{"compound": "organosilicate glass (SiCOH) with one methyl group to each Si (modelled as Si22C22O33H66)", "system": "one H2 molecule, at one cell's lowest site, centred 2.39 Å from the nearest atom of the undisturbed glass, closest contact H to H 2.47 Å", "method": "PBE0-D3(BJ) on r²SCAN+rVV10 geometries", "remark": "not checked against measurements; the glass is a bond-switching model", "E(host + dissolved gas) − E(host) − E(free gas) [eV]": -0.13}
{"compound": "an extra Mg atom in amorphous TaN", "system": "relaxed from the largest voids, mean over sites", "method": "RPBE on r²SCAN geometries", "remark": "not checked against measurements; a learned potential made the glass; the glass settled further at some sites", "formation energy in the Mg-rich limit (bulk Mg reference) [eV]": 0.47}
{"compound": "amorphous SiCN:H with a hydrogen content of 39 at.% (simulation cell Si36N22C28H54)", "system": "one NO molecule, deepest energy well in a single cell, centered 2.31 Å from the closest atom of the undisturbed matrix, with a closest contact of 2.27 Å between N and H", "method": "r²SCAN+rVV10", "remark": "not checked against measurements; the glass is a bond-switching model; the search can miss sites where the gas takes an electron or reacts", "E(host + dissolved gas) − E(host) − E(free gas) [eV]": -0.28, "solution-energy zero-point correction ΔE_ZPE [eV]": 0.03}
{"compound": "Sb atom dissolved interstitially in amorphous Al2O3", "system": "q = +1, E_F = E_g/2 above the VBM, average of the lowest-energy sites of all cells", "method": "r²SCAN+rVV10 on r²SCAN geometries", "remark": "not checked against measurements; a learned potential made the glass", "formation energy in the Sb-rich limit (bulk Sb reference) [eV]": 2.55, "solution energy referenced to the isolated Sb atom [eV]": -0.24}